First-principles data

formula  symmetry  method  result
HfPd9Zn2  P4/mmm, no. 123  r2SCAN  ρλ product along the least favorable axis 16.1 ×10⁻¹⁶ Ω m²
Al3AuLa2  Fmmm, no. 69  r2SCAN  ρλ product along the least favorable axis 34.7 ×10⁻¹⁶ Ω m²
AsSr3  R-3m, no. 166  r2SCAN+rVV10  ρλ product along the least favorable axis 132 ×10⁻¹⁶ Ω m²; charge-current spin polarization P_j -31 %
NZr2  I4_1/amd, no. 141  r2SCAN  ρλ product along the least favorable axis 22.6 ×10⁻¹⁶ Ω m²
AuBr8Mn2  C2/m, no. 12  r2SCAN+U+rVV10  ρλ product along the least favorable axis 733 ×10⁻¹⁶ Ω m²; charge-current spin polarization P_j 100 %
Al3IrSiSnY3  P-6, no. 174  r2SCAN  ρλ product along the least favorable axis 39.0 ×10⁻¹⁶ Ω m²
GeRhTb  Pnma, no. 62  r2SCAN  ρλ product along the least favorable axis 26.8 ×10⁻¹⁶ Ω m²
Hf6In2Ru  P-62m, no. 189  r2SCAN  ρλ product along the least favorable axis 28.6 ×10⁻¹⁶ Ω m²
Au8Mg2Ni  Immm, no. 71  r2SCAN  ρλ product along the least favorable axis 17.5 ×10⁻¹⁶ Ω m²
MnRh3Ge2  P63/mmc  r2SCAN  ρλ product along the least favorable axis 28.6 ×10⁻¹⁶ Ω m²
BNU  Cmcm, no. 63  r2SCAN  ρλ product along the least favorable axis 131 ×10⁻¹⁶ Ω m²
Cu6FePd12  R-3, no. 148  r2SCAN  ρλ product along the least favorable axis 22.7 ×10⁻¹⁶ Ω m²; charge-current spin polarization P_j 53 %
GeNi2S3  Cc, no. 9  r2SCAN  ρλ product along the least favorable axis 39.3 ×10⁻¹⁶ Ω m²
CoRu3  P-6m2  r2SCAN  ρλ product along the least favorable axis 5.87 ×10⁻¹⁶ Ω m²; charge-current spin polarization P_j -2 %
Al4IrPd  C2/m, no. 12  r2SCAN  ρλ product along the least favorable axis 30.7 ×10⁻¹⁶ Ω m²
La4Ru2Pt  Cc  r2SCAN  ρλ product along the least favorable axis 54.5 ×10⁻¹⁶ Ω m²